Computed values

monoclinic HNaO in #11 by PBEsol → mean first-shell distance at the O site 0.975 Å
monoclinic O5Sn4 in #12 by PBEsol → mean first-shell distance at the O site 2.339 Å
monoclinic C4H7I2NO2 in #9 by PBEsol → mean first-shell distance at the O site 1.345 Å
C2HgN2O2 in C2/m by HSE06+D3 → mean first-shell distance at the O site 1.184 Å
monoclinic BiO5Sc3Se in #11 by r2SCAN (remark: doubtful: the result may have an error that comes from the set-up or the analysis) → mean first-shell distance at the O site 2.253 Å
monoclinic CuKMgO2 in #13 by PBEsol → mean first-shell distance at the O site 1.833 Å
monoclinic GeLi2O4Sn in #8 by PBEsol → mean first-shell distance at the O site 1.992 Å